Calculated properties

With rev-vdW-DF2//r2SCAN+rVV10, we obtain for the removal of one surface atom as SiH(g) on initially bare Si(111), with adatoms and rest atoms (2×2), after adsorbing 7.8 H per nm² (1.53 nm² cell) (remark: not checked against measurements; a rebuilt layer, which a real surface needn't reach; an upper bound) a removal energy at the easiest site found, with any ligands taken from the surface of 5.38 eV.